Within hybrid DFT (HSE06), lanthanum yttrium aluminum oxide (LaYAl$_{2}$O$_{6}$) (P2$_{1}$/m) is found to have a computed band gap of 6.07 eV.
Within hybrid DFT (HSE06), barium strontium telluride (BaSrTe$_{2}$) (R$\bar{3}$m) is found to have a computed smallest direct gap of 2.93 eV and a computed band gap with SOC of 2.03 eV.
Within DFT (r2SCAN), Sr$_{2}$LuNbO$_{6}$ double perovskite(112) surface is found to have a surface energy γ of 1.25 J/m^2.
H in an interstitial position in Mg$_{2}$GaSbO$_{6}$ (R3) was studied in the study of a defect in DD-RSH-CAM (with r2SCAN+rVV10's lattice and size correction), where its formation energy of interstitial H⁺ with the Fermi level at the valence band maximum (DD-RSH-CAM, H$_{2}$ gas reference) equals -3.48 eV.
Within DFT (r2SCAN), Heusler ScCu2In (Fm-3m) is found to have a formation energy of -0.36 eV/atom.
Within DFT (r2SCAN), Ru3Ir2ZnSi4 (P4/mmm) is found to have an atomic volume of 12.8 Å³ per atom.
Cs$_{5}$Mo$_{4}$SbO$_{16}$ (P$\bar{1}$) was studied in DFT (r2SCAN), where its atomic volume equals 20.4 Å³ per atom.
intermetallic CoRuPd (R$\bar{3}$m) was studied in DFT (r2SCAN) (remark: the magnetic order is undecided), where its largest atomic magnetic moment equals 1.89 Bohr magnetons, its saturation magnetisation μ_0M_s equals 0.00 T, its abs(P(E$_{F}$)) equals 0.00 % and its energy gain of the FM state over the most stable alternative spin configuration equals -4 meV per magnetic atom.
Na$_{2}$Tl$_{5}$Ag$_{3}$Mg$_{2}$Hg$_{2}$S$_{14}$(701) surface (C222) was studied in DFT (r2SCAN), where its surface energy γ equals 0.39 J/m^2.
Re$_{5}$B$_{2}$P (I4/mcm) was studied in DFT (r2SCAN), where its atomic volume equals 11.9 Å³ per atom.
Within DFT (r2SCAN), magnesium aluminum niobium oxide (Mg$_{2}$AlNbO$_{6}$) (R3) is found to have a formation energy of -3.05 eV/atom.
AgC$_{12}$As$_{4}$N$_{12}$F$_{31}$ (P1) was studied in HSE06+D3, where its magnetic moment equals 0.00 μB per atom.
Within r2SCAN+rVV10, scandium vanadium oxide (Sc$_{2}$VO$_{5}$) (Cmc2$_{1}$) is found to have a G of 66 GPa and a Young's modulus of 176 GPa.
Within DFT (r2SCAN), Rb$_{3}$TlCu$_{2}$Nb$_{2}$O$_{2}$Te$_{6}$ (P2$_{1}$) is found to have a ρ$_{calc}$ of 4.85 g cm⁻³ and an energy of cohesion of 3.83 eV/atom.
The (010) surface of BaAc2GeSe2 (Pmmn) was studied in r2SCAN+rVV10, where its work function equals 3.02 eV.
Within DFT (r2SCAN), the (100) surface plane of zinc tantalum oxide (Zn$_{4}$Ta$_{2}$O$_{9}$) (Pbcn) is found to have an ionization energy of 6.48 eV.